HSE06 hybrid DFT gives a neutral Al vacancy (site 2 of 4) in TiCoAl4 (Amm2) (36-atom cell, from the pure elements) (remark: doubtful: it includes the strain energy of another functional's geometry) a formation enthalpy of 1.81 eV. PET-OMat-S (machine-learned potential) predicts that FePtPdNi (R3m, No. 160) has a B_0 of 162 GPa.